Simulation summary

We ran r2SCAN+rVV10 on SbAsSe₃ in #11 and found that its m* of holes at 15° from the c-axis is 0.27 m_e, its effective mass of holes in the b direction is 1.5 m_e and its hole effective mass at 15° from the a* axis is 1.8 m_e. When RbLaVS₄ in #2 is calculated with r2SCAN+rVV10, the hole effective mass at 7° from the b axis is 3.0 m_e, the mh at 3° to [100] is 4.7 m_e and the hole effective mass at 2° from the c* axis is 23 m_e. When V3O5F3 in Cc is calculated with r2SCAN+U, the hole effective mass at 15° from the a* axis is 1.9 m_e and the m* of holes at 15° from the c-axis is 16 m_e. When Li₃BS₃ in #62 is calculated with r²SCAN, the effective mass of holes in the b direction is 1.3 m_e, the mh* (∥ c) is 1.3 m_e and the hole mass along the a-axis is 8.9 m_e. We ran r2SCAN+rVV10 on In₃SeF₇ in #156 and found that its m* of holes parallel to the (001) plane is 6.8 m_e and its mh* (∥ c) is 2.3 m_e. We ran r2SCAN+U on La₂NiGaO₆ in #12 and found that its hole effective mass at 11° from the a* axis is 0.52 m_e, its m* of holes at 11° from the c-axis is 1.7 m_e and its effective mass of holes in the b direction is 2.3 m_e. When CrOF in #14 is calculated with r2SCAN+U, the effective mass of holes in the b direction is 5.6 m_e and the mh* (∥ c) is 7.5 m_e. When TlAg₂MoCl₈ in #2 is calculated with r2SCAN+U+rVV10, the mh at 13° to [100] is 6.4 m_e, the m* of holes at 13° from the c-axis is 6.7 m_e and the hole mass 3° off the (010) normal is 32 m_e.